Calculated properties

Rh₃CaB₂ [No. 191] was studied in r²SCAN, where its magnetization M equals 0.00 μB/atom.

Ga₂Fe [No. 69] was studied in r²SCAN, where its magnetization M equals 0.00 μB/atom.

Ag₉Ge₂O₈I [No. 12] was studied in r²SCAN, where its magnetization M equals 0.00 μB/atom.

defect chalcopyrite Ga₂HgTe₄ was studied in HSE06+D3, where its magnetization M equals 0.00 μB/atom.

Within PBEsol, α-quartz BeF2 [P3121] is found to have a magnetization M of 0.00 μB/atom.

Pr₃Si₂O₈Cl [No. 15] was studied in r²SCAN (remark: 4f moments left out), where its magnetization M equals 0.00 μB/atom.

Within r²SCAN, LaBaAgTe₃ [No. 63] is found to have a magnetization M of 0.00 μB/atom.

Within r²SCAN, Pd₂NaH₂ [No. 164] is found to have a magnetization M of 0.00 μB/atom.

Au₂KFrCl₆ [No. 119] was studied in HSEsol, where its magnetization M equals 0.00 μB/atom.

Within r²SCAN, YFeGe2 [Cmcm] (remark: the magnetic order is undecided) is found to have a magnetization M of 0.66 μB/atom.

MnC₂O₅ [No. 227] was studied in r²SCAN+U+rVV10, where its magnetization M equals 0.62 μB/atom.

MoBaO₃ [No. 127] was studied in r²SCAN+U, where its magnetization M equals 0.00 μB/atom.

VUC₂ [No. 62] was studied in r²SCAN, where its magnetization M equals 0.00 μB/atom.

Within r²SCAN, BeKPO₄ [No. 146] is found to have a magnetization M of 0.00 μB/atom.

Within r²SCAN, stephanite (Ag₅SbS₄) is found to have a magnetization M of 0.00 μB/atom.

Cs2CuCo(CN)6 [Fm-3m] was studied in r²SCAN+rVV10, where its magnetization M equals 0.00 μB/atom.